First-principles data

| Formula | Space group | Functional | Bulk modulus [GPa] |
|---|---|---|---|
| Al3 Ga1 Se6 | Cm | DFT-PBEsol | 26 |
| Ga1 Pd2 Sc1 | P63/mmc | DFT-PBEsol | 137 |